Sn on Ga's site with added H near the interface of amorphous HfO2 on amorphous InGaZnO4 (6.2 Å into the amorphous InGaZnO4 from interface 1) was studied in r²SCAN (remark: one site in one model; this method missed its lab check), where its r(O-H) at charge +2 equals 0.970 Å, its harmonic O–H stretching wavenumber in charge state +2 equals 3643 1/cm, its anharmonic O–H stretching frequency, charge state +2 equals 3439 1/cm, its harmonic ν(O-D) at q = +2 equals 2652 1/cm and its anharmonic ν(O-D), q = +2 equals 2544 1/cm.

Within ωB97M-V//ωB97X-D3(BJ), the gas-phase dissociation P(CF3)3⁻ → P(CF3)2 + CF3⁻ (remark: not checked against measurements) is found to have a reaction energy for dissociation at 0 K of 1.86 eV.

gaseous InMe(NHMe)⁻ (anion of: methyl(methylamido)indium) was studied in ωB97M-V//ωB97X-D3(BJ), where its 2S+1 (ground state) equals 1.

H in an interstitial site at the commensurate B20 CoSi(001)/TiN(111) interface with N termination on the TiN side (one solute atom per 1.15 nm², with TiN strained 1.5% and -2.4% to fit a 6:15 surface-cell match at 0° rotation) was studied in r²SCAN (remark: not checked against measurements; an idealized interface, with no sites tried inside the TiN; may not be fully relaxed; the host has moments that may be an artifact; the interface was relaxed in a higher electronic state), where its fracture-surface segregation energy of an interstitial solute relative to bulk CoSi, solute on the CoSi side (negative if bound) equals -1.29 eV.

Within optB88-vdW//rev-vdW-DF2, the reaction OSiO* → SiO* + O* on Ir(111) (remark: the same calculation in rev-vdW-DF2 missed its lab check) is found to have a forward barrier Ea,fwd, referenced to the adsorbed reactant of 0.98 eV.

CH3C(O)CHCCH2 on Al/Ir-terminated IrAl(110) was studied in rev-vdW-DF2 (remark: this method missed its lab check on binding energies), where its Gibbs adsorption energy within the harmonic approximation at 200 °C and 10 Pa equals -1.22 eV, its Gibbs adsorption energy within the harmonic approximation at 300 °C and 10 Pa equals -0.91 eV and its Gibbs adsorption energy within the harmonic approximation at 400 °C and 10 Pa equals -0.60 eV.

Within RPBE, paired Rh and Si vacancies in orthorhombic RhSi (space group Pnma) (remark: not checked against measurements) is found to have an Eb for Si vacancy and Rh vacancy (positive if bound) of 0.83 eV.

the gas-phase dissociative ionization e⁻ + HfOCl2 → HfOCl⁺ + Cl + 2 e⁻ was studied in ωB97M-V//ωB97X-D3(BJ) (remark: not checked against measurements), where its thermochemical threshold at 0 K equals 12.67 eV.